HfCu2In (Fm-3m, #225); GGA-PBEsol; electron mean free path (EMFP) at 300 K: 9.813 nm
CaCdAl4 (F-43m, #216); r2SCAN meta-GGA; electron mean free path (EMFP) at 300 K: 5.518 nm
YPt (Pm-3m); r2SCAN meta-GGA; electron mean free path (EMFP) at 300 K: 8.920 nm
Mo (Im-3m); GGA-PBEsol; electron mean free path (EMFP) at 300 K: 12.78 nm
CoSnSi (F-43m); r2SCAN meta-GGA; electron mean free path (EMFP) at 300 K: 8.086 nm
TaVB4 (P6/mmm, #191), 1/1 superlattice; GGA-PBEsol; electron mean free path (EMFP) at 300 K: 7.678 nm
Zr3Ga (Pm-3m, #221); GGA-PBEsol; electron mean free path (EMFP) at 300 K: 4.954 nm
LiMg (P-6m2, #187); GGA-PBEsol (remark: doubtful); electron mean free path (EMFP) at 300 K: 10.68 nm